DFT results

Crystal; Symmetry; Theory; Result
AgBF4; Pnma, no. 62; r2SCAN; "electron effective mass mn* (density of states) 0.62 m₀; Nc at room temperature 1.2e+19 per cm³; CB1–CB2 separation 1.80 eV; effective mass (holes) 14 m₀; hole density-of-states effective mass 18 m₀; VB effective density of states at room temperature 2e+21 per cm³"
BiCa2SbO6; R-3, no. 148; r2SCAN shifted to the HSE06 gap; "optical absorption edge at 1 μm⁻¹ (direct transitions only) 4.23 eV; calculated absorption edge offset above Eg 0.47 eV; optical absorption edge at 10 μm⁻¹ (direct transitions only) 4.27 eV; α_direct at λ = 589 nm 0.00 per μm; photovoltaic efficiency limit of a 0.5 μm film from direct optical transitions 0.0 %"